{"formula": "a-SiO₂ (4.1 OH/nm²)", "case": "surface O atom (bonded to Si, and to P of the adsorbate; 0.6 Å below the adsorbate-free surface's top heavy atom; one of 2 alike) beside the adsorbed product of the step O-H* + O-POCl2* → (O)2POCl* + HCl (earlier: POCl3 binds at O-H and loses Cl as HCl), coverage 0.69 per nm²", "xc": "PBEsol ΔSCF on r2SCAN+rVV10 geometries", "remark": "its lab check passed, but had no case like this; one small patch, and a learned potential made the glass; the surface is metastable, as it has a lower form; the product may have lower forms", "O 1s binding energy (referenced to the vacuum level of the adsorbate-free surface, calibrated to one measured line) [eV]": 539.27, "oxygen 1s core-electron binding energy shift (ΔCEBE) from the same level in the substrate [eV]": 1.11}